Simulation summary

rhombohedral Ir4As4TeSe3 (R3) by HSE06 hybrid DFT (remark: doubtful: it includes the strain energy of another functional's geometry) -> energy of mixing from IrAsTe and IrAsSe in the P213 structure 22.40 meV/atom
monoclinic Ir2As2TeSe (P21) by TPSS (remark: doubtful: it includes the strain energy of another functional's geometry) -> energy of mixing from IrAsTe and IrAsSe in the P213 structure 23.86 meV/atom
rhombohedral Ir4As4Te3Se (R3) by DFT-LDA (remark: doubtful: it includes the strain energy of another functional's geometry) -> energy of mixing from IrAsTe and IrAsSe in the P213 structure 19.85 meV/atom